Q: What does r2SCAN + spin-orbit coupling give for FeNi12Zn3 (space group P4/mmm)?
A: The MCA constant is -0.15 MJ/m³ and the magneto-crystalline anisotropy energy E_MCA is -0.013 meV per magnetic atom.

Q: What does r2SCAN + spin-orbit coupling give for LiNbO3-type LiOsO3 (space group R3c)?
A: The MCA constant is 8.48 MJ/m³ and the magneto-crystalline anisotropy energy E_MCA is 2.6 meV per magnetic atom.

Q: What does r2SCAN + spin-orbit coupling give for monoclinic Ag3Fe(AsO4)2 (space group C2/m)?
A: The MCA constant is 0.042 MJ/m³ and the magneto-crystalline anisotropy energy E_MCA is 0.047 meV per magnetic atom.

Q: What does r2SCAN + spin-orbit coupling give for monoclinic Ni2Rh5Pt2 (space group C2/m)?
A: The MCA constant is 2.80 MJ/m³, the magneto-crystalline anisotropy energy E_MCA is 0.30 meV per magnetic atom, the anisotropy field is 12 T, the magnetic hardness parameter is 3.24 and the theoretical (BH)_max is 67 kJ/m³.

Q: What does r2SCAN + spin-orbit coupling give for tetragonal Mn2Pt9Bi (space group P4/mmm)?
A: The MCA constant is 0.29 MJ/m³, the magneto-crystalline anisotropy energy E_MCA is 0.17 meV per magnetic atom, the anisotropy field is 1.2 T, the magnetic hardness parameter is 0.99 and the theoretical (BH)_max is 75 kJ/m³.

Q: What does r2SCAN + spin-orbit coupling give for Hf3MnRu2 (space group P4/mmm)?
A: The MCA constant is -0.59 MJ/m³ and the magneto-crystalline anisotropy energy E_MCA is -0.38 meV per magnetic atom.

Q: What does r2SCAN + spin-orbit coupling give for orthorhombic WCo3 (space group Pmmn)?
A: The MCA constant is 2.14 MJ/m³ and the magneto-crystalline anisotropy energy E_MCA is 0.21 meV per magnetic atom.

Task: estimate the r2SCAN + spin-orbit coupling result for tetragonal Ni2RuRh5 (space group I4/mmm).
Answer: MCA constant -0.71 MJ/m³ and magneto-crystalline anisotropy energy E_MCA -0.12 meV per magnetic atom

Q: What does r2SCAN + spin-orbit coupling give for tetragonal MgZr3Co2 (space group P4/mmm)?
A: The MCA constant is 0.25 MJ/m³ and the magneto-crystalline anisotropy energy E_MCA is 0.088 meV per magnetic atom.

Q: What does r2SCAN + spin-orbit coupling give for tetragonal Fe2NiB (space group I-4)?
A: The MCA constant is -0.16 MJ/m³ and the magneto-crystalline anisotropy energy E_MCA is -0.013 meV per magnetic atom.

Q: What does r2SCAN + spin-orbit coupling give for MnTiTe3 (space group R-3)?
A: The MCA constant is 0.082 MJ/m³ and the magneto-crystalline anisotropy energy E_MCA is 0.067 meV per magnetic atom.

Task: estimate the r2SCAN + spin-orbit coupling result for orthorhombic YFe10Si2 (space group Immm).
Answer: MCA constant 0.025 MJ/m³ and magneto-crystalline anisotropy energy E_MCA 0.0027 meV per magnetic atom

Task: estimate the r2SCAN + spin-orbit coupling result for Ti5Co4Ga (space group P4/mmm).
Answer: MCA constant -0.031 MJ/m³ and magneto-crystalline anisotropy energy E_MCA -0.0067 meV per magnetic atom

Task: estimate the r2SCAN + spin-orbit coupling result for rhombohedral PdV4Te8 (space group R-3m).
Answer: MCA constant -1.47 MJ/m³ and magneto-crystalline anisotropy energy E_MCA -0.76 meV per magnetic atom

Task: estimate the r2SCAN + spin-orbit coupling result for hexagonal Y6MnAl2 (space group P-62m).
Answer: MCA constant 0.011 MJ/m³ and magneto-crystalline anisotropy energy E_MCA 0.017 meV per magnetic atom

Q: What does r2SCAN + spin-orbit coupling give for orthorhombic NiPd2 (space group Pnma)?
A: The MCA constant is 0.38 MJ/m³, the magneto-crystalline anisotropy energy E_MCA is 0.097 meV per magnetic atom, the anisotropy field is 2.0 T, the magnetic hardness parameter is 1.48 and the theoretical (BH)_max is 43 kJ/m³.

Task: estimate the r2SCAN + spin-orbit coupling result for triclinic CoNi2Pt6 (space group P-1).
Answer: MCA constant 0.98 MJ/m³, magneto-crystalline anisotropy energy E_MCA 0.26 meV per magnetic atom, anisotropy field 4.3 T, magnetic hardness parameter 1.94 and theoretical (BH)_max 65 kJ/m³

Q: What does r2SCAN + spin-orbit coupling give for orthorhombic SrCaMn2O6 (space group Cmmm)?
A: The MCA constant is 0.0010 MJ/m³ and the magneto-crystalline anisotropy energy E_MCA is 0.0003 meV per magnetic atom.

Task: estimate the r2SCAN + spin-orbit coupling result for hexagonal FeB2 (iron diboride) (space group P63/mmc).
Answer: MCA constant 1.16 MJ/m³ and magneto-crystalline anisotropy energy E_MCA 0.17 meV per magnetic atom

Task: estimate the r2SCAN + spin-orbit coupling result for tetragonal V5FeSi2 (space group P-4m2).
Answer: MCA constant 0.061 MJ/m³ and magneto-crystalline anisotropy energy E_MCA 0.038 meV per magnetic atom

Q: What does r2SCAN + spin-orbit coupling give for orthorhombic LaFe5Al7 (space group Imm2)?
A: The MCA constant is 0.20 MJ/m³, the magneto-crystalline anisotropy energy E_MCA is 0.050 meV per magnetic atom, the anisotropy field is 0.77 T, the magnetic hardness parameter is 0.76 and the theoretical (BH)_max is 90 kJ/m³.

Q: What does r2SCAN + spin-orbit coupling give for hexagonal MnNiGe (space group P-62m)?
A: The MCA constant is 0.033 MJ/m³ and the magneto-crystalline anisotropy energy E_MCA is 0.0083 meV per magnetic atom.

Q: What does r2SCAN + spin-orbit coupling give for tetragonal MnAuAsO (space group P4/nmm)?
A: The MCA constant is -1.11 MJ/m³ and the magneto-crystalline anisotropy energy E_MCA is -0.52 meV per magnetic atom.

Q: What does r2SCAN + spin-orbit coupling give for trigonal YIr2O6 (space group P-31m)?
A: The MCA constant is -8.04 MJ/m³ and the magneto-crystalline anisotropy energy E_MCA is -2.8 meV per magnetic atom.